DFT results

Calculations on Bi substituting for Pd (site 2 of 3) in PdSe (space group P42/m) (1 in 16) with PBEsol (remark: doubtful: the average over energy may be far from the value at the Fermi level itself, and can even change the other way) yield a density of states within about 0.4 eV of the Fermi energy of 0.267 states/eV per atom. With r²SCAN, we obtain for monoclinic CoPt2NiSi4 (space group Pm, monoclinic) a density of states within about 0.4 eV of the Fermi energy of 0.263 states/eV per atom. With PBE, we obtain for monoclinic ZrPt3Si4 (space group Pm, monoclinic) (with -3% equibiaxial strain parallel to (001) in the ordered crystal's frame) a density of states within about 0.4 eV of the Fermi energy of 0.468 states/eV per atom. With LDA, we obtain for the neutral Mo vacancy in hexagonal NbMoS4 (space group P-6m2, hexagonal) (24-atom simulation cell) a density of states within about 0.4 eV of the Fermi energy of 0.715 states/eV per atom. With PBEsol, we obtain for tetragonal BaHfZn2 (space group P4/mmm, tetragonal) a density of states within about 0.4 eV of the Fermi energy of 0.632 states/eV per atom. With PBE, we obtain for LiFeSTe (space group P3m1) a density of states within about 0.4 eV of the Fermi energy of 0.822 states/eV per atom. Calculations on CoNi2Sn2S2 (space group C2/m) with r²SCAN yield a density of states within about 0.4 eV of the Fermi energy of 0.367 states/eV per atom, a spin polarization near E_F of -18.19 % and a highest spin moment of any atom of 1.107 μB. With PBEsol, we obtain for neutral Pt on the Ni site in tetragonal CoPtNi (space group I4mm, tetragonal) (27-atom simulation cell) a density of states within about 0.4 eV of the Fermi energy of 1.156 states/eV per atom, a spin polarization near E_F of -54.49 %, a net spin magnetisation per cell of 24.97 μB and a highest spin moment of any atom of 1.848 μB. With PBEsol, we obtain for tetragonal Ru2ZnGe (space group P4/mmm, tetragonal) a density of states within about 0.4 eV of the Fermi energy of 0.868 states/eV per atom. With PBE, we obtain for tetragonal In5Sb3 (space group I4/mmm, tetragonal) a density of states within about 0.4 eV of the Fermi energy of 0.507 states/eV per atom and a frequency of the highest optical mode at Γ in the computed cell of 108.1 cm^-1. Calculations on Sb replacing Se (site 3 of 3) in trigonal ordered Hf0.5Ti0.5S0.5Se1.5 (space group P3m1, trigonal) (sublattice concentration 1/12) with PBE+D3(BJ) yield a density of states within about 0.4 eV of the Fermi energy of 0.314 states/eV per atom. With PBEsol, we obtain for the neutral Si vacancy (site 1 of 3) in trigonal GeSi3C3Sn (space group P3m1, trigonal) (32-atom simulation cell) a density of states within about 0.4 eV of the Fermi energy of 0.170 states/eV per atom. Calculations on Zr replacing Nb in A15 Nb3Al (doped with 8.33% zirconium) with PBEsol (remark: doubtful: the average over energy may be far from the value at the Fermi level itself, and can even change the other way) yield a density of states within about 0.4 eV of the Fermi energy of 1.271 states/eV per atom. With r²SCAN, we obtain for Ga replacing Si in rhombohedral WSiC2 (space group R3m, rhombohedral) (doped with 14.3% gallium) a density of states within about 0.4 eV of the Fermi energy of 0.339 states/eV per atom. Calculations on Zr substituting for Hf in Hf2Ti3N5 (space group C2/m) (16.7% Zr) with PBEsol yield a density of states within about 0.4 eV of the Fermi energy of 0.382 states/eV per atom. Calculations on In4PAs2Sb (space group Cmmm) with LDA yield a density of states within about 0.4 eV of the Fermi energy of 0.507 states/eV per atom.